Simulation summary

At the DFT (r2SCAN) level, LiAl(SeO3)2 in P3 shows a formation energy of -1.67 eV per atom.

At the rev-vdW-DF2 level, AsP in Cmc21 shows a formation energy of 0.06 eV per atom.

At the DFT (r2SCAN) level, LiBiC2O6 in R-3 shows a formation energy of -1.61 eV per atom.

At the r²SCAN+rVV10 level, Sb(TeO3)Br in P3m1 shows a formation energy of -1.07 eV per atom.

According to r²SCAN+rVV10, CuZrSiAs in P4/nmm has a formation energy of -0.70 eV per atom.

At the r²SCAN+rVV10 level, SbTe in Fm-3m shows a formation energy of 0.03 eV per atom.

According to r²SCAN+D4, HfNF in Pmmn has a formation energy of -2.81 eV per atom.

At the DFT (r2SCAN) level, GaAcO in P2_1/m shows a formation energy of -2.24 eV per atom.

At the DFT (r2SCAN) level, Ru2YP2 in I4/mmm shows a formation energy of -1.13 eV per atom.

According to DFT (r2SCAN), Ta2SbS4 in R3m has a formation energy of -1.00 eV per atom.

At the DFT (r2SCAN) level, TlB6 in Pm-3m shows a formation energy of 0.25 eV per atom.

According to r²SCAN+rVV10, TlSbS2 in P21/c has a formation energy of -0.41 eV per atom.

At the DFT (r2SCAN) level, Ni4H5 in R-3m shows a formation energy of 0.02 eV per atom.

According to r²SCAN+rVV10, KCeBO6Te in R3 has a formation energy of -2.38 eV per atom.

According to r²SCAN+rVV10, ScTl2LiCl6 in Fm-3m has a formation energy of -1.95 eV per atom.

At the DFT (r2SCAN) level, stannite-type ZnCu2SiSe4 shows a formation energy of -0.49 eV per atom.